Simulation summary

Y-Rh compound YRh$_7$ in Fm-3m / DFT-r2SCAN / plasma energy ħω_p: 6.67 eV / v$_F$,rms: 5.28 ×10⁵ m/s / ρ$_0$ × λ: 6.21 ×10⁻¹⁶ Ω m²
Y4AuGe8 in Pmm2 / DFT-r2SCAN / plasma energy ħω_p: 4.02 eV / v$_F$,rms: 7.02 ×10⁵ m/s / ρ$_0$ × λ: 23.7 ×10⁻¹⁶ Ω m² / minimum plasma energy ħω_p: 1.30 eV / highest plasma frequency ω$_p$ in any direction: 5.13 eV / best-axis ρλ: 14.6 ×10⁻¹⁶ Ω m²
Sr-Pb compound SrPb in Cmcm / DFT-r2SCAN / plasma energy ħω_p: 2.88 eV / v$_F$,rms: 5.84 ×10⁵ m/s / ρ$_0$ × λ: 37.4 ×10⁻¹⁶ Ω m² / minimum plasma energy ħω_p: 2.02 eV / highest plasma frequency ω$_p$ in any direction: 3.51 eV / best-axis ρλ: 27.4 ×10⁻¹⁶ Ω m²
Sc3ZnO in P63/m / DFT-r2SCAN / plasma energy ħω_p: 1.30 eV / v$_F$,rms: 2.05 ×10⁵ m/s / ρ$_0$ × λ: 64.4 ×10⁻¹⁶ Ω m² / minimum plasma energy ħω_p: 1.18 eV / highest plasma frequency ω$_p$ in any direction: 1.53 eV / best-axis ρλ: 55.1 ×10⁻¹⁶ Ω m²
La-Au-Zn compound La$_2$Au$_2$Zn$_{15}$ in R-3m / DFT-r2SCAN / plasma energy ħω_p: 3.64 eV / v$_F$,rms: 4.94 ×10⁵ m/s / ρ$_0$ × λ: 20.3 ×10⁻¹⁶ Ω m² / minimum plasma energy ħω_p: 3.50 eV / highest plasma frequency ω$_p$ in any direction: 3.89 eV / best-axis ρλ: 17.5 ×10⁻¹⁶ Ω m²
Ag-Au-Al compound Ag$_3$Au$_{12}$Al in P4/mmm / DFT-r2SCAN / plasma energy ħω_p: 7.01 eV / v$_F$,rms: 10.8 ×10⁵ m/s / ρ$_0$ × λ: 11.2 ×10⁻¹⁶ Ω m² / minimum plasma energy ħω_p: 6.79 eV / highest plasma frequency ω$_p$ in any direction: 7.12 eV / best-axis ρλ: 10.8 ×10⁻¹⁶ Ω m²
NbPd2Se3 in P21/m / r2SCAN+rVV10 / plasma energy ħω_p: 2.18 eV / v$_F$,rms: 2.47 ×10⁵ m/s / ρ$_0$ × λ: 28.9 ×10⁻¹⁶ Ω m² / minimum plasma energy ħω_p: 1.10 eV / highest plasma frequency ω$_p$ in any direction: 2.98 eV / best-axis ρλ: 17.4 ×10⁻¹⁶ Ω m²
LaPd4Au2 in I4/mmm / DFT-r2SCAN / plasma energy ħω_p: 4.03 eV / v$_F$,rms: 5.49 ×10⁵ m/s / ρ$_0$ × λ: 18.1 ×10⁻¹⁶ Ω m² / minimum plasma energy ħω_p: 3.81 eV / highest plasma frequency ω$_p$ in any direction: 4.44 eV / best-axis ρλ: 14.7 ×10⁻¹⁶ Ω m²
C14 Laves phase V$_2$Ta / DFT-r2SCAN / plasma energy ħω_p: 2.43 eV / v$_F$,rms: 2.11 ×10⁵ m/s / ρ$_0$ × λ: 20.4 ×10⁻¹⁶ Ω m² / minimum plasma energy ħω_p: 2.33 eV / highest plasma frequency ω$_p$ in any direction: 2.48 eV / best-axis ρλ: 19.3 ×10⁻¹⁶ Ω m²
La-Cu-Al compound LaCu$_3$Al$_2$ in Cmcm / DFT-r2SCAN / plasma energy ħω_p: 3.51 eV / v$_F$,rms: 4.36 ×10⁵ m/s / ρ$_0$ × λ: 18.6 ×10⁻¹⁶ Ω m² / minimum plasma energy ħω_p: 3.38 eV / highest plasma frequency ω$_p$ in any direction: 3.62 eV / best-axis ρλ: 17.1 ×10⁻¹⁶ Ω m²
cobalt nickel silicide (CoNi$_3$Si$_8$) in Pm-3m / DFT-r2SCAN / plasma energy ħω_p: 4.79 eV / v$_F$,rms: 9.11 ×10⁵ m/s / ρ$_0$ × λ: 21.2 ×10⁻¹⁶ Ω m²
nickel zirconium selenide (NiZr$_2$Se$_6$) in C2/m / r2SCAN+rVV10 / plasma energy ħω_p: 2.16 eV / v$_F$,rms: 3.12 ×10⁵ m/s / ρ$_0$ × λ: 35.4 ×10⁻¹⁶ Ω m² / minimum plasma energy ħω_p: 0.39 eV / highest plasma frequency ω$_p$ in any direction: 2.86 eV / best-axis ρλ: 20.6 ×10⁻¹⁶ Ω m²
Pt3CuB in C2/m / DFT-r2SCAN / plasma energy ħω_p: 5.39 eV / v$_F$,rms: 6.82 ×10⁵ m/s / ρ$_0$ × λ: 12.4 ×10⁻¹⁶ Ω m² / minimum plasma energy ħω_p: 4.99 eV / highest plasma frequency ω$_p$ in any direction: 5.89 eV / best-axis ρλ: 10.5 ×10⁻¹⁶ Ω m²
potassium calcium cerium oxide (K$_3$CaCe$_2$O$_6$) in C2/m / r2SCAN+U / plasma energy ħω_p: 0.27 eV / v$_F$,rms: 0.27 ×10⁵ m/s / ρ$_0$ × λ: 190 ×10⁻¹⁶ Ω m² / minimum plasma energy ħω_p: 0.07 eV / highest plasma frequency ω$_p$ in any direction: 0.33 eV / best-axis ρλ: 129 ×10⁻¹⁶ Ω m²
yttrium titanium copper nitride (Y$_2$Ti$_4$Cu$_3$N$_3$) in C2/c / DFT-r2SCAN / plasma energy ħω_p: 2.75 eV / v$_F$,rms: 2.42 ×10⁵ m/s / ρ$_0$ × λ: 17.3 ×10⁻¹⁶ Ω m² / minimum plasma energy ħω_p: 1.68 eV / highest plasma frequency ω$_p$ in any direction: 3.25 eV / best-axis ρλ: 12.7 ×10⁻¹⁶ Ω m²
Ba-Sr-Ca compound Ba$_2$SrCa$_6$ in C2/m / DFT-r2SCAN / plasma energy ħω_p: 1.69 eV / v$_F$,rms: 2.66 ×10⁵ m/s / ρ$_0$ × λ: 50.2 ×10⁻¹⁶ Ω m² / minimum plasma energy ħω_p: 1.49 eV / highest plasma frequency ω$_p$ in any direction: 1.84 eV / best-axis ρλ: 37.9 ×10⁻¹⁶ Ω m²